| Compound | Symmetry | System | measured | Theory | Remark | Result |
|---|---|---|---|---|---|---|
| cubic GePb | F-43m | - | - | DFT-LDA | - | N(E) within ~0.2 eV of E_F 0.199 states/eV per atom; Fermi velocity averaged over the Fermi surface 8.062 10⁵ m/s |
| trigonal C4Hf2MoSi | P3m1 | Sb replacing Hf (site 1 of 2), 1 in 8 | - | r2SCAN meta-GGA | doubtful | N(E) within ~0.4 eV of E_F 0.407 states/eV per atom |
| IrPt | C2/m | (100) surface, 9.0 Å film | - | GGA-PBE | - | average nearest-neighbor distance 2.688 Å; z_max − z_min of the slab's atomic positions 6.883 Å; minimum atomic pair distance r_min 2.653 Å |
| zinc-blende BP | F-43m | (110) surface, 11.3 Å film | bulk BP (F-43m): band gap 2.1 eV | r²SCAN+rVV10 | - | computed E_gap 0.46 eV |
| monoclinic AlAs2GaIn3P3 | Cm | - | - | PET-MAD-S 1.6 (machine-learned potential) | - | G_H 34.32 GPa; E_VRH 87.54 GPa; highest zone-center phonon frequency of the computed cell 408.6 cm^-1; ΔE_mix vs. Cm In3Ga2P3As2 and Cm In3Al2P3As2 -2.388 meV atom⁻¹; polycrystalline Poisson's ratio ν (Hill average) 0.275; estimated Vickers hardness (empirical correlation) 5.183 GPa |
| monoclinic HfS8SnZr2 | P2/m | - | - | PBE+D3(BJ) | - | ΔE_mix vs. P2/m HfZrS4 and P2/m SnZrS4 15.34 meV atom⁻¹ |
| InGa3Se4 | P3m1 | neutral Se vacancy (site 4 of 4), 32-atom cell | - | HSE06@PBE | - | computed energy separation between the highest filled and lowest empty states 0.616 eV |
| BiSbTe3 | - | sheet | - | PBEsol+D3(BJ) | - | computed largest E_g near the Fermi energy 0.773 eV; computed energy separation between the highest filled and lowest empty states 0.773 eV |
| tetragonal AlSb (aluminum antimonide) | I-4m2 | (100)-oriented surface, 10.9 Å film | - | GGA-PBEsol | - | surface energy σ 0.54 J/m² |
| cubic Hf (hafnium) | Fm-3m | (110)-oriented surface, 9.4 Å film | Hf (P63/mmc): work function 3.53 eV (thermal work function, thermionic) | GGA-PBEsol | - | E_vac − E_F 3.37 eV |
| monoclinic AgCuF4 | P21/c | 2D slab, 2 layers | - | PBE+D3(BJ) | - | energy of cleavage 0.53 J/m² |
| rhombohedral LiNaNbO6Sb | R3 | Ti replacing Sb, 1 in 4 | - | GGA-PBEsol | doubtful | net spin magnetisation per cell 0.098 μB; max. atomic spin moment m_s 0.007 μB |
| tetragonal FH3Na4 (110) surface | P4/mmm | 9.6 Å film | - | DFT-LDA | - | electron affinity χ 1.15 eV |
| hexagonal MoTe8W3 | P-6m2 | neutral Te vacancy (site 3 of 4), 36-atom cell | - | HSE06@PBE | - | computed largest E_g near the Fermi energy 0.812 eV; computed energy separation between the highest filled and lowest empty states 0.812 eV |
| Li5LaSi4 | P4/m | - | - | MACE-MPA-0 (machine-learned potential) | - | highest zone-center phonon frequency of the computed cell 420.0 cm^-1 |
| cubic GePtZr (110) surface | F-43m | 4.3 Å film | - | GGA-PBEsol | - | IP 4.08 eV |